Ba2Mg4GaSn3 (P-4m2, No. 115), Ba_{i}^{0} defect, 30-atom cell
functional: r2SCAN+SOC
mean density of states in a window of roughly ±0.4 eV centred on E_F: 0.232 states/eV per atom

auricupride (AuCu3), Zn_{Cu} defect, 1 in 24
functional: DFT (LDA)
mean density of states in a window of roughly ±0.4 eV centred on E_F: 0.295 states/eV per atom

Zr5Rh2Pt (Fmmm), neutral B interstitial, 32-atom cell
functional: r2SCAN+SOC
mean density of states in a window of roughly ±0.4 eV centred on E_F: 0.997 states/eV per atom

LaAg2Zn (R-3m, No. 166), Zn_{La}^{0} defect, 32-atom cell
functional: DFT-PBEsol
mean density of states in a window of roughly ±0.4 eV centred on E_F: 0.586 states/eV per atom

Ba2Zn3Ga4Sn (P-4m2, No. 115), V_{Ga}^{0} defect (site 1 of 3), 30-atom cell
functional: optB88-vdW
mean density of states in a window of roughly ±0.4 eV centred on E_F: 0.368 states/eV per atom

Ru5Ni3 (P3m1), Cu substituting for Ru (site 2 of 5), 20% Cu
functional: PBEsol+SOC
mean density of states in a window of roughly ±0.4 eV centred on E_F: 1.272 states/eV per atom
total spin moment per cell: 0.755 Bohr magnetons
maximum spin magnetic moment on a single atom: 0.398 Bohr magnetons
largest orbital moment magnitude on any atom: 0.044 Bohr magnetons

SrAg2GaSn (Imm2), neutral Ga interstitial, 25-atom cell
functional: DFT-r2SCAN
mean density of states in a window of roughly ±0.4 eV centred on E_F: 0.331 states/eV per atom

Pd10CdNi (C2/m)
functional: AM05
mean density of states in a window of roughly ±0.4 eV centred on E_F: 1.471 states/eV per atom
degree of spin polarisation around E_F: -24.65 %
maximum spin magnetic moment on a single atom: 0.939 Bohr magnetons

LaPt4Pd (P-6m2, No. 187), In_{Pd} defect, 1 in 6
functional: SG4
mean density of states in a window of roughly ±0.4 eV centred on E_F: 0.680 states/eV per atom

IrPtSi4 (Fddd, No. 70), Sb_{Si} defect, 1 in 16
functional: DFT-r2SCAN
mean density of states in a window of roughly ±0.4 eV centred on E_F: 0.179 states/eV per atom

SrAg3Ga9 (P-1)
functional: DFT-PBEsol
mean density of states in a window of roughly ±0.4 eV centred on E_F: 0.344 states/eV per atom

Ti2V2Si2C (Cm, No. 8)
functional: DFT-r2SCAN
mean density of states in a window of roughly ±0.4 eV centred on E_F: 0.606 states/eV per atom

Ni2Cu4Al9 (P-3m1, No. 164), Ni_{i}^{0} defect, 45-atom cell
functional: MS2
mean density of states in a window of roughly ±0.4 eV centred on E_F: 0.233 states/eV per atom

Au4Ag4GaSn (C2, No. 5)
functional: optB88-vdW
mean density of states in a window of roughly ±0.4 eV centred on E_F: 0.280 states/eV per atom

Hf4PtPd (P4/mmm, No. 123)
functional: v2-sregTM
mean density of states in a window of roughly ±0.4 eV centred on E_F: 0.618 states/eV per atom

TiMo7N8 (P-6m2, No. 187), C_{N} defect (site 4 of 4), 12.5% C
functional: r2SCAN+rVV10
mean density of states in a window of roughly ±0.4 eV centred on E_F: 0.431 states/eV per atom

HfPdAu2 (Pmmn, No. 59), V_{Au}^{0} defect, 32-atom cell
functional: DFT-r2SCAN
mean density of states in a window of roughly ±0.4 eV centred on E_F: 0.412 states/eV per atom

Mo2AlN (P6_3/mmc, No. 194), P_{N} defect, 25% P
functional: DFT (LDA)
mean density of states in a window of roughly ±0.4 eV centred on E_F: 0.665 states/eV per atom

HfCoSi (Pnma, No. 62), Si_{Hf}^{0} defect, 24-atom cell
functional: r2SCAN+rVV10
mean density of states in a window of roughly ±0.4 eV centred on E_F: 0.627 states/eV per atom

Ta2CoAl3 (R-3m), Hf substituting for Ta, 1 in 8
functional: r2SCAN+SOC
mean density of states in a window of roughly ±0.4 eV centred on E_F: 0.713 states/eV per atom

Ta2GaC MAX phase (P63/mmc), Hg substituting for Ga, 1 in 8
functional: r2SCAN+SOC
mean density of states in a window of roughly ±0.4 eV centred on E_F: 0.354 states/eV per atom

Mn2Fe2Co (I4/mmm), neutral Co-on-Fe antisite, 25-atom cell
functional: DFT-PBEsol
mean density of states in a window of roughly ±0.4 eV centred on E_F: 1.235 states/eV per atom
degree of spin polarisation around E_F: 12.73 %
total spin moment per cell: 42.95 Bohr magnetons
maximum spin magnetic moment on a single atom: 2.541 Bohr magnetons

TaPd2 (Immm), Pb substituting for Pd, 1 in 18
functional: DFT-HSE06
mean density of states in a window of roughly ±0.4 eV centred on E_F: 0.411 states/eV per atom

Fe15Pd (Pm-3m, No. 221), V_{Fe}^{0} defect (site 1 of 4), 32-atom cell
functional: LDA (VWN)
mean density of states in a window of roughly ±0.4 eV centred on E_F: 1.086 states/eV per atom
degree of spin polarisation around E_F: -0.88 %
total spin moment per cell: 71.1 Bohr magnetons
maximum spin magnetic moment on a single atom: 2.582 Bohr magnetons

Hf4CrN3 (P63/mmc), C substituting for N (site 2 of 2), 5.56% C
functional: DFT-r2SCAN
mean density of states in a window of roughly ±0.4 eV centred on E_F: 0.372 states/eV per atom
degree of spin polarisation around E_F: 24.51 %
total spin moment per cell: 16.5 Bohr magnetons
maximum spin magnetic moment on a single atom: 3.025 Bohr magnetons

CaIrInGa2Al (Pmma, No. 51)
functional: OFR2
mean density of states in a window of roughly ±0.4 eV centred on E_F: 0.271 states/eV per atom

Mg3Y3IrAgCu (P3, No. 143), Ir_{Mg}^{0} defect, 27-atom cell
functional: DFT-HSE06
mean density of states in a window of roughly ±0.4 eV centred on E_F: 0.590 states/eV per atom

Pd6Ag5Sn (P2/m, No. 10), V_{Pd}^{0} defect (next to 6 Ag, 4 Pd and 2 Sn), 24-atom cell
functional: DFT-PBEsol
mean density of states in a window of roughly ±0.4 eV centred on E_F: 0.323 states/eV per atom

MgLa2CBi (P4/mmm, No. 123), V_{Mg}^{0} defect, 40-atom cell
functional: DFT-HSE06
remark: doubtful
mean density of states in a window of roughly ±0.4 eV centred on E_F: 0.290 states/eV per atom

Ti2MoAlC2 (P6_3mc, No. 186)
functional: HSE12
mean density of states in a window of roughly ±0.4 eV centred on E_F: 0.233 states/eV per atom

Ta4W3 (I4/mmm, No. 139), V_{W}^{0} defect (next to 4 Ta and 4 W), 35-atom cell
functional: DFT-PBEsol
mean density of states in a window of roughly ±0.4 eV centred on E_F: 0.891 states/eV per atom

Co4AgSe8 (I-4m2, No. 119), Ag_{Co}^{0} defect, 26-atom cell
functional: DFT (LDA)
mean density of states in a window of roughly ±0.4 eV centred on E_F: 0.640 states/eV per atom